DFT results

Q: What does r²SCAN give for the recoil ejection of H from the surface of (111)-oriented Si slab with one Si-H bond per top atom, to which 5.2 HCl per nm² is then added (H coordinated to 1 Si of the surface, topmost atom 2.27 Å higher, H kicked straight out along the normal, lateral cell area 1.15 nm², 0 K)?
A: The r(H–Si) of the bond to the substrate prior to the kick is 1.48 angstrom and the Bader charge on the kicked H atom before the kick is -0.60 e.